## Al4RhSm2Ge2 (I4/mmm)
DFT-r2SCAN results
volume per atom: 19.6 Å3/atom

## Sc10Ge3Sb3 (P-62m)
r²SCAN+rVV10 results
heat of formation: -0.94 eV/atom

## NbZr2Si2(310) surface (P4/mbm)
DFT-r2SCAN results
surface energy per unit area: 2.41 J/m²

## GaLa4I5 (C2/m)
r²SCAN+rVV10 results
bulk modulus K: 24 GPa

## Si28C3As (I-43m)
B3LYP results
ρ_calc: 2.52 g cm⁻³
formation energy with respect to competing phases: 224 meV/atom

## BiSb7Te12 (C2/m)
r²SCAN+rVV10 results
E_exfol: 19.9 meV/Å²

## Zr4HfO (C2/c)
r²SCAN+rVV10 results
bulk modulus K: 126 GPa

## Ta3RuS8 (Imm2)
DFT-r2SCAN results
heat of formation: -1.03 eV/atom

## GeSbSe (C2/m)
r²SCAN+rVV10 results
volume per atom: 28.3 Å3/atom

## ordered CdGe0.5Si0.5P2 (I-4)
DD-r²SCANH with spin-orbit coupling results
computed band-gap energy: 2.11 eV

## Ti3Se3S (Cm)
r²SCAN+rVV10 results
computed band-gap energy: 0.00 eV

## Al4CdO7 (C2/c)
DFT-r2SCAN results
rigidity modulus: 50 GPa
E-modulus: 134 GPa

## Cu12NO16P3 (P3m1)
r²SCANh results
volume per atom: 11.1 Å3/atom

## SbAsTe3 (C2/m), (100) surface
r²SCAN+rVV10 results
VBM depth below vacuum: 4.84 eV

## Nd2Ir2O7 (Fd-3m)
DFT-r2SCAN results
volume per atom: 12.8 Å3/atom

## HgTl2Te2 (Pnma), ISPIN = 1
r²SCAN+rVV10 results
ρ_calc: 8.49 g cm⁻³
cohesive energy per atom: 2.33 eV/atom